First-principles data

Compound & Space group & Case & Functional & Result \\
\hline
NaSrLaF6 & P3 & - & HSE & computed largest E_g near the Fermi energy 9.513 eV; computed HOMO-LUMO gap 9.513 eV \\
Al2SnTe & I-42d & Ge substituting for Sn, 1 in 8 & GGA-PBEsol & computed largest E_g near the Fermi energy 0.958 eV; computed HOMO-LUMO gap 0.958 eV \\
KSO4 & P-1 & neutral O-site vacancy (site 3 of 4), supercell of 24 atoms & GW (G0W0 from r2SCAN) & computed largest E_g near the Fermi energy 7.627 eV; computed HOMO-LUMO gap 7.627 eV \\
HgKC2N2I & Cmcm & Rb-for-K substitution, 1/6 substitution & HISS+SOC & computed largest E_g near the Fermi energy 3.561 eV; computed HOMO-LUMO gap 3.561 eV \\
FeBaTeO6 & P312 & neutral O-site vacancy, supercell of 27 atoms & r2SCANh & computed largest E_g near the Fermi energy 1.946 eV; computed HOMO-LUMO gap 1.946 eV; total spin moment m_s of the cell 14 μ_B; maximum spin magnetic moment on a single atom 4.094 μ_B \\
AlSc4YN6 & P2/m & Sr-for-Y substitution, 1/4 substitution & HSE & computed largest E_g near the Fermi energy 1.357 eV; computed HOMO-LUMO gap 0.000 eV \\
Al5GaP6 & P-4m2 & B-for-Al substitution (site 3 of 3), 1/20 substitution & DD-RSH-CAM & computed largest E_g near the Fermi energy 2.311 eV; computed HOMO-LUMO gap 2.311 eV \\
Cd3MgSe2Te2 & Cmm2 & Au-for-Cd substitution (site 1 of 2), 1/12 substitution & r²SCAN & computed largest E_g near the Fermi energy 0.956 eV; computed HOMO-LUMO gap 0.000 eV \\